a-InZnO (In:Zn = 1:1), O atom (bonded to 3 In and 1 Zn; 3.55 Å from the defect) at an O vacancy holding one H (charge -1; as H on metal; the missing O was bonded to 1 In and 3 Zn; nearest metals Zn at 2.2 Å, Zn at 2.2 Å, Zn at 2.2 Å, In at 2.3 Å and Zn at 2.7 Å)
functional: r2SCAN meta-GGA
remark: such values missed their lab check; a learned potential made the glass; it may ionize in a larger cell; metals trap two of the electrons, and in HSE06 such forms are almost never as stable as charge +1
NQCC C_Q for ¹⁷O: 3.07 MHz
quadrupolar asymmetry parameter ηQ: 0.73

amorphous mixed oxide of indium, gallium and zinc in the atomic proportions 1:4:1, O atom (bonded to 1 In and 2 Ga at 1.84 to 2.17 Å), no defects, quench #8
functional: r2SCAN meta-GGA
remark: such values missed their lab check; a learned potential made the glass
NQCC C_Q for ¹⁷O: 3.75 MHz
quadrupolar asymmetry parameter ηQ: 0.46

amorphous mixed oxide of indium, gallium and zinc in the atomic proportions 2:1:3, O atom (bonded to 4 Zn at 1.98 to 2.10 Å), no defects, quench #4
functional: HSE06 on r²SCAN geometries
remark: such values missed their lab check; a learned potential made the glass
NQCC C_Q for ¹⁷O: -3.37 MHz

amorphous In-Ga oxide (In:Ga = 1:5), O atom (bonded to 1 In and 3 Ga at 1.93 to 2.26 Å), defect-free, quenched sample 4
functional: HSE06 on r²SCAN geometries
remark: such values missed their lab check; a learned potential made the glass
NQCC C_Q for ¹⁷O: -1.52 MHz

amorphous In-Ga-Zn oxide (In:Ga:Zn = 2:3:1), O atom (bonded to 1 In and 2 Ga; 3.83 Å from the defect) (the higher in coupling of 2 such) at interstitial H (charge +1; as a hydroxyl; nearest metals Ga at 2.5 Å, In at 2.6 Å, In at 2.6 Å, In at 2.8 Å and Zn at 3.2 Å)
functional: HSE06 on r²SCAN geometries
remark: such values missed their lab check; a learned potential made the glass; includes a lasting rearrangement of the glass
NQCC C_Q for ¹⁷O: 5.66 MHz

a-InGaO (In:Ga = 2:1), O atom (bonded to 1 In and 2 Ga; 2.92 Å from the defect) at interstitial H (charge -1; as H on metal; nearest metals In at 1.8 Å, Ga at 2.5 Å, Ga at 2.8 Å, Ga at 2.9 Å and Ga at 3.0 Å)
functional: LAK on r²SCAN geometries
remark: such values missed their lab check; a learned potential made the glass; usually not the lowest form at this charge; includes a lasting rearrangement of the glass
NQCC C_Q for ¹⁷O: 4.27 MHz

amorphous mixed oxide of indium, gallium and zinc in the atomic proportions 5:1:3, O atom (neighbours Zn at 1.93 Å (which has 4 O), Zn at 1.97 Å (4 O), Zn at 1.98 Å (4 O), In at 2.40 Å (5 O); 3.06 Å from the defect) at an O vacancy (charge 0; the missing O was bonded to 3 In and 1 Zn; nearest metals Zn at 1.7 Å, In at 2.0 Å, In at 2.2 Å, In at 2.8 Å and Zn at 3.0 Å)
functional: r2SCAN meta-GGA
remark: such values missed their lab check; a learned potential made the glass; it may ionize in a larger cell
NQCC C_Q for ¹⁷O: 5.34 MHz
quadrupolar asymmetry parameter ηQ: 0.49

amorphous In-Zn oxide (In:Zn = 2:1), O atom (bonded to 3 In and 1 Zn; 3.14 Å from the defect) at interstitial H (charge +1; as a hydroxyl; nearest metals In at 2.6 Å, In at 2.7 Å, In at 3.0 Å, In at 3.1 Å and In at 3.1 Å)
functional: r2SCAN meta-GGA
remark: such values missed their lab check; a learned potential made the glass; includes a lasting rearrangement of the glass; the sign means little, as η is near 1
NQCC C_Q for ¹⁷O: -2.10 MHz
quadrupolar asymmetry parameter ηQ: 0.90

a-InZnO (In:Zn = 1:2), O atom (bonded to 2 In and 2 Zn at 1.89 to 2.15 Å), no defects, quench #7
functional: r2SCAN meta-GGA
remark: such values missed their lab check; a learned potential made the glass
NQCC C_Q for ¹⁷O: -1.73 MHz
quadrupolar asymmetry parameter ηQ: 0.58

a-GaZnO (Ga:Zn = 1:2), O atom (bonded to 1 Ga and 3 Zn; 3.10 Å from the defect) at an O vacancy with one H 3.8 Å away (charge -1; as H on metal; the missing O was bonded to 2 Ga and 1 Zn; the metals nearest to the vacant site are Zn at 1.7 Å, Ga at 1.8 Å, Zn at 2.1 Å, Zn at 2.4 Å and Zn at 2.8 Å)
functional: r2SCAN meta-GGA
remark: such values missed their lab check; a learned potential made the glass; metals trap two of the electrons, and in HSE06 such forms are almost never as stable as charge +1
NQCC C_Q for ¹⁷O: 1.79 MHz
quadrupolar asymmetry parameter ηQ: 0.85

a-GaZnO (Ga:Zn = 2:1), O atom (bonded to 2 Ga and 1 Zn at 1.81 to 1.95 Å) (the lower in coupling of 2 such), no defects, quench #7
functional: r2SCAN meta-GGA
remark: such values missed their lab check; a learned potential made the glass
NQCC C_Q for ¹⁷O: 4.73 MHz
quadrupolar asymmetry parameter ηQ: 0.65

amorphous mixed oxide of indium, gallium and zinc in the atomic proportions 3:1:1, O atom (bonded to 4 In; 3.09 Å from the defect) at an O vacancy holding two H (charge 0; as two H on metals; the missing O was bonded to 2 In and 1 Ga; nearest metals In at 1.8 Å, Ga at 2.0 Å, In at 2.9 Å, Zn at 3.1 Å and In at 3.3 Å)
functional: HSE06 on r²SCAN geometries
remark: such values missed their lab check; a learned potential made the glass; includes a lasting rearrangement of the glass; the sign means little, as η is near 1
NQCC C_Q for ¹⁷O: 1.58 MHz